HSE06 gives Li2ScMnS4 (space group P2/m) a near-Fermi-level density of states (DOS, window half-width ≈ 0.4 eV) of 0.082 states/eV per atom, a spin polarization near the Fermi level of 98.68 % and a maximum local spin moment of 4.011 μ_B. PBEsol gives Ir₃Ru₃V₂ (space group P6̄m2) a near-Fermi-level density of states (DOS, window half-width ≈ 0.4 eV) of 1.046 states/eV per atom. vdW-DF2 predicts that a sheet of SbSe2 (space group P-3m1) (3 layers) has an E_vac − EF of 6.1 eV. MACE-MPA-0 (machine-learned potential) gives AlFe₂GaIr₂Mn₂ (space group P4̄m2) a ΔH_mix relative to FeIrMnGa (F4̄3m) and FeIrMnAl (F4̄3m) of 1.614 meV per atom. r2SCAN gives W(Ti) in NTi₆ (space group C2/m) (substituted fraction x = 1/24) a near-Fermi-level density of states (DOS, window half-width ≈ 0.4 eV) of 0.835 states/eV per atom. HSE06 gives Au₄MgTi (110) (space group P4/mmm) (d_slab = 4.8 Å) a computed electronic band gap of 0.0 eV. vdW-DF3-opt2 predicts that BCoNSc (100) (space group P4/nmm) (d_slab = 9.9 Å) (remark: doubtful: it includes the strain energy of another functional's geometry) has a surface formation energy of 2.7 J m-2. PET-OMat-S (machine-learned potential) predicts that Ir(Sb) in permingeatite (Cu₃SbSe₄) (substituted fraction x = 1/4) has a substitution energy E_sub of 1.0 eV. HSE06 gives Br₂I₄NbRb₂ (space group C2/m) (remark: doubtful: a missing or small moment may come from starting with too little spin, or none) a computed electronic band gap of 0.0 eV. PBEsol gives Vac(Se)[0] (site 1 of 3) in ordered CdS₀.₅Se₀.₅ (space group Pmm2) (32-atom supercell, referenced to the pure elements) a formation enthalpy of 2.6 eV. OFR2 predicts that AgPt₄Zn₅ (space group P4/mmm) has a near-Fermi-level density of states (DOS, window half-width ≈ 0.4 eV) of 0.242 states/eV per atom. HISS predicts that I₆Rb₂Ru (111) (space group Fm3̄m) (d_slab = 6.4 Å) has an IP of 6.4 eV. HSE06 predicts that a (110) slab of MgScZr₂ (ca. 9 Å thick) has a near-Fermi-level density of states (DOS, window half-width ≈ 0.2 eV) of 1.058 states/eV per atom. PBEsol predicts that Nb substituting for Ti in Sr3Ti2RuO9 (space group Cmmm) (1 in 4) has a near-Fermi-level density of states (DOS, window half-width ≈ 0.4 eV) of 0.210 states/eV per atom, a cell spin magnetic moment of 1.005 μ_B and a maximum local spin moment of 0.319 μ_B. r²SCAN+rVV10 predicts that the (100) surface of SrCuCrAs2 (space group I-4m2) (4.0 Å film) has a near-Fermi-level density of states (DOS, window half-width ≈ 0.2 eV) of 0.217 states/eV per atom, a spin polarization near the Fermi level of 100 % and a maximum local spin moment of 3.305 μ_B. PET-OMAD-S (machine-learned potential) predicts that SrHg2InSb (space group C2/m) has a bulk modulus K of 43 GPa. PBEsol predicts that Ni(Si)[0] (9-fold site) in HfNi₆Si₄ (space group P6̄m2) (33 atoms/cell) has a spin polarization near the Fermi level of -6.07 %, a cell spin magnetic moment of 0.337 μ_B and a maximum local spin moment of 0.281 μ_B. PET-OMAD-S (machine-learned potential) gives In3AlPSb3 (space group R3m) a bulk modulus K of 47 GPa. HSE06 predicts that Mo(Sc) (11-fold site) in ordered Sc₂Te₀.₅Se₀.₅ (space group P2₁/m) (substituted fraction x = 1/16) has a near-Fermi-level density of states (DOS, window half-width ≈ 0.4 eV) of 0.657 states/eV per atom. WC predicts that CaCs₂I₄ (space group I4/mmm) has a formation energy from the elements of -2.0 eV per atom. r2SCAN gives CoNb₂Rh (space group P4/mmm) a near-Fermi-level density of states (DOS, window half-width ≈ 0.4 eV) of 0.965 states/eV per atom. rVV10 predicts that Sb6SeTe8 (space group C2/m) has a cell volume per atom of 34 A^3/atom. r2SCAN predicts that Au(Pd) in potarite (HgPd) (space group P4/mmm) (10% Au doping) has a near-Fermi-level density of states (DOS, window half-width ≈ 0.4 eV) of 0.295 states/eV per atom. r2SCAN gives a (100) slab of CoIr₃ (thickness ≈ 8 Å, Ni substituted for the outermost Co) a near-Fermi-level density of states (DOS, window half-width ≈ 0.2 eV) of 1.116 states/eV per atom, a spin polarization near the Fermi level of -20.85 % and a maximum local spin moment of 2.056 μ_B.